A Mo_Te center in alpha-tellurium dioxide was studied in r2SCAN with HSE06 band edges, where its ZPL of the conduction-band-to-defect transition (initial charge state +1) equals 2.15 eV, its Franck–Condon shift for electron capture at charge +1 equals 0.97 eV and its full width at half maximum of the emission band at 300 K for electron capture at charge +1 equals 0.58 eV. An O atom (neighbours Ga at 1.81 Å (which has 3 O), In at 2.09 Å (6 O), In at 2.09 Å (5 O); 2.91 Å from the defect) at an O vacancy (charge +1; the missing O was bonded to 1 In, 1 Ga and 1 Zn; nearest metals Ga at 1.9 Å, In at 2.1 Å, Zn at 2.1 Å, Zn at 3.4 Å and Ga at 3.5 Å) in amorphous multicomponent oxide with In, Ga and Zn cations in a mole ratio of 1:2:1 was studied in r²SCAN (remark: a learned potential made the glass; this form is never the stable one in HSE06), where its site-projected s spin magnetisation (PAW sphere) equals 0.003 electrons and its l = 1 projected spin population in the atom's PAW augmentation sphere equals 0.036 electrons. the Σ41 (443)[1-10] symmetric tilt grain boundary in CsCl-type NiAl was studied in r²SCAN (remark: not checked against measurements), where its interfacial work of separation equals 3.34 J/m². Vanadium (V, which isn't a vacancy) on La's site in hexagonal La2O3 (P-3m1) (in its lowest form at each charge) was studied in HSE (remark: the supercell may bias an open shell's anisotropy; not checked against measurements), where its defect level E(+1/0) − Ev, hydrostatic strain with ΔV/V₀ = -1.5% equals 2.989 eV, its defect level E(+1/0) − Ev, hydrostatic strain with ΔV/V₀ = +1.5% equals 3.060 eV, its (+1/0) charge transition level above the VBM at -2% biaxial strain in the (001) plane equals 3.026 eV, its (+1/0) charge transition level above the VBM at +2% biaxial strain in the (001) plane equals 2.952 eV, its thermodynamic transition level (+1/0) relative to the valence band maximum, uniaxial stress along [100] giving -1% strain, energetically preferred orientation equals 2.998 eV and its thermodynamic transition level (+1/0) relative to the valence band maximum, uniaxial stress along [100] giving +1% strain, energetically preferred orientation equals 3.015 eV. Within harmonic transition-state theory on optB88-vdW//rev-vdW-DF2, the dissociation of adsorbed EtCp into cyclo[C(CH2CH2)CHCHCHCH]* and H* on the Ru(10-11) surface (remark: the same calculation in rev-vdW-DF2 missed its lab check on barriers) is found to have a log10(k1/s⁻¹), forward step, T = 200 °C of 8.1, a log10(k1/s⁻¹), forward step, T = 300 °C of 8.9, a log10(k1/s⁻¹), forward step, T = 400 °C of 9.5 and a log10 of the site-normalized backward rate constant in s⁻¹ at unit coverages, 300 °C of 6.4. Within HSE06 + Boltzmann transport with a constant mean free path, boron carbide (B13C2) (r2SCAN structure) (remark: the same calculation in r2SCAN missed its lab check) is found to have a single-band carrier concentration at 295 K from the absolute value of the mean RH of 4.92 ×10²² cm⁻³ and a Hall mobility per nm of mean free path at 295 K of 0.674 cm²/(V s). Within rev-vdW-DF2, the reaction SiH3SiH2* → SiH3* + SiH2* on Mo/Si-terminated tetragonal MoSi2(110) (remark: not checked against measurements; an adsorbate has partly split) is found to have a reaction energy E_rxn, non-interacting separate adsorbates of 0.03 eV. An O atom (bonded to 2 In and 2 Zn; 3.68 Å from the defect) at an O vacancy holding one H (charge -1; as H on metal; the missing O was bonded to 3 In and 1 Zn; nearest metals Zn at 1.5 Å, Zn at 1.7 Å, Zn at 1.8 Å, Zn at 2.4 Å and Zn at 3.2 Å) in InGaZnO4 in the amorphous state was studied in r²SCAN (remark: such values missed their lab check; a learned potential made the glass; metals trap two of the electrons, and in HSE06 such forms are almost never as stable as charge +1; includes a lasting rearrangement of the glass), where its C_Q (e²qQ/h) of ¹⁷O equals 2.72 MHz and its η (EFG) equals 0.83. Within ωB97M-V//r2SCAN+rVV10, the etch reaction MgCl2(s) + 2 HNMe2(g) → Mg(NMe2)2(g) + 2 HCl(g) of bulk MgCl2 (R-3m) (remark: only r2SCAN+rVV10 has a lab check's verdict) is found to have a ΔE_rxn per atom removed (overall reaction) of 6.00 eV. K_i in amorphous Ta2O5 (charge +1, Fermi level at mid-gap, mean over cells' lowest sites) was studied in DD-PBE0 on r2SCAN geometries (remark: not checked against measurements; a learned potential made the glass), where its E_sol (ref. free K atom) equals -4.04 eV. the reaction BHF2* → BHF* + F* on W(110) was studied in rev-vdW-DF2 (remark: not checked against measurements), where its reaction energy E_rxn, non-interacting separate adsorbates equals -0.29 eV. NH2/Si(100)-p(2×2), clean surface with buckled dimers (coverage 0.85 per nm², intact) was studied in r2SCAN+rVV10, where its deformation energy of the surface equals 0.52 eV, its adsorbate deformation energy equals 0.06 eV, its interaction energy of the deformed adsorbate and surface equals -4.31 eV, its ΔEc,nl on adsorption (nonlocal dispersion term) equals -0.09 eV, its change in zero-point vibrational energy on adsorption equals 0.17 eV and its highest harmonic wavenumber of the adsorbate equals 3634 cm⁻¹. Within RPBE-D3//r2SCAN+rVV10, PH3 on β-Si3N4(0001) with surface coverages of 6.0 NH2/nm² and 6.0 NH/nm² (coverage 0.67 per nm², intact) (remark: not checked against measurements) is found to have an energy of adsorption, negative when adsorption is favorable of -0.24 eV. Within detailed balance with unit sticking on optB88-vdW//rev-vdW-DF2, N(CH3)3 adsorbed on the Ni(111) surface (remark: the same calculation in rev-vdW-DF2 missed its lab check on binding energies) is found to have a base-10 logarithm of the desorption rate constant in s⁻¹ at 200 °C of 5.0, a base-10 logarithm of the desorption rate constant in s⁻¹ at 300 °C of 7.0 and a base-10 logarithm of the desorption rate constant in s⁻¹ at 400 °C of 8.4. An O atom (bonded to 3 Ga; to 2 Ga without the defect; 2.63 Å from the defect) at interstitial H (charge -1; as H on metal; nearest metals Ga at 1.6 Å, Ga at 2.4 Å, Ga at 2.6 Å, Ga at 2.9 Å and Ga at 2.9 Å) in amorphous Ga2O3 was studied in r²SCAN (remark: such values missed their lab check; a learned potential made the glass; the structure isn't a minimum in HSE06; usually not the lowest form at this charge), where its C_Q (e²qQ/h) of ¹⁷O equals 6.11 MHz and its η (EFG) equals 0.76. gaseous RuCl (name: ruthenium monochloride) was studied in PBE0-D3(BJ)//ωB97X-D3(BJ) (remark: not checked against measurements; includes a large, rough spin-orbit shift; not a one-electron transition, so may not be a spectrum's first strong band), where its electron affinity (vertical) equals 1.27 eV and its vertical detachment energy (VDE) of the anion equals 1.41 eV. Within scalar-relativistic r2SCAN, an isolated neutral Ge–Au atom pair (lowest electronic state found, the interaction energy over the bare nuclei's repulsion) (remark: not checked against measurements) is found to have a screening function χ at an internuclear separation of 1.4 Å of 0.00112, a screening function χ at an internuclear separation of 1.5 Å of 0.000700, a screening function χ at an internuclear separation of 1.6 Å of 0.000403, a screening function χ at an internuclear separation of 1.8 Å of 5.07e-05, a screening function χ at an internuclear separation of 2 Å of -0.000115 and a screening function χ at an internuclear separation of 2.2 Å of -0.000184. Within rev-vdW-DF2, Ta-substituted tetragonal WSi2(112) (Si-terminated, one Si → Ta, site depth 2.5 Å) (remark: this method missed its lab check on pure metals) is found to have a substitution energy of Ta for Si relative to bulk Ta and bulk Si of 1.23 eV and a segregation energy E_seg with respect to the same type of site at a depth of 4.4 Å (negative if this site is favoured) of -0.29 eV. Within PBE0-D3(BJ) on r2SCAN+rVV10 geometries, the reaction Si-N + HF → Si-F + H-N of one molecule with one Si-N bond in Si4O5N2 in the amorphous state (at the bond with the lowest transition state found) (remark: barely checked against measurements; a learned potential made the glass; probably about 0.2 eV too low, to judge by coupled cluster on molecules; the attacked bond doesn't fully break) is found to have a barrier to reaction from the molecule's energetically most favourable state beside the bond of 0.31 eV. Within PBEsol on r2SCAN geometries, the model's only W atom bonded to eight W and one O in the electrode in a stack of W(110)/amorphous HfO2/W(110) with an excess of 6.2 O atoms nm⁻² (remark: atoms' shifts narrowly missed their lab check; one small model of the interface; the stack has a lower, rebuilt form) is found to have a W 4f binding-energy shift in the initial-state approximation with respect to the mean peak position in the electrode interior of 0.08 eV. Within LDA, polar orthorhombic (Pca21) Hf0.5Zr0.5O2 with In on 3.12% of the cation sites and Ta on 3.12% of the cation sites (stress-free, one quasi-random Hf15Zr15InTaO64 cell, uniform polarization reversal with the polar and spacer layers swapping roles) (remark: not checked against measurements; another path to the same state is lower) is found to have a transition-state energy for polarization switching, relative to the initial polar state of 132.3 meV per formula unit. the decomposition of surface-bound CH3CH(CH3)OH to surface-bound CH3C(CH3)OH and H on Ir(111) with 11.6 coadsorbed F atoms per nm² (1.03 nm² cell) was studied in RPBE//rev-vdW-DF2 (remark: the barrier may be too low, as DFT didn't follow the whole path), where its activation energy from the adsorbed reactant equals 0.66 eV. An O atom (neighbours Ga at 1.89 Å (which has 4 O), Zn at 2.01 Å (5 O), Zn at 2.12 Å (5 O), In at 2.27 Å (6 O); 2.49 Å from the defect) at interstitial H (charge 0; as H on metal; nearest metals Zn at 1.7 Å, Zn at 2.3 Å, In at 2.7 Å, Ga at 2.7 Å and Zn at 3.0 Å) in amorphous multicomponent oxide with In, Ga and Zn cations in a mole ratio of 1:1:2 was studied in HSE06 on r2SCAN geometries (remark: a learned potential made the glass; this form is never the stable one in HSE06), where its site-projected s spin magnetisation (PAW sphere) equals 0.004 electrons and its l = 1 projected spin population in the atom's PAW augmentation sphere equals 0.067 electrons. the gas-phase MoI4···Al(CH3)3 adduct formed prior to ligand exchange to Mo(CH3)I3 and Al(CH3)2I (triplet) was studied in r2SCAN-D4//ωB97X-D3(BJ) (remark: not checked against measurements), where its ΔH_298 with respect to the isolated reactants equals -18.3 kJ/mol.